Calculated properties

ordered ZnS<sub>0.5</sub>Te<sub>0.5</sub> in P-4m2, +2.4% (001) biaxial strain by PET-OMat-S (machine-learned potential) => E<sub>strain</sub> 6.349 meV atom⁻¹, average in-plane stress (tensile positive) 1.643 GPa
intermetallic TaW<sub>3</sub> in Cmmm by DFT (PBEsol) => bulk modulus 294 GPa
zinc-blende aluminum phosphide by WC => m<sub>h</sub>* (harmonic average over directions) 0.335 m_e
K<sub>4</sub>I<sub>3</sub>F in Pm-3m by DFT (PBEsol) => E<sub>f</sub> -1.75 eV per atom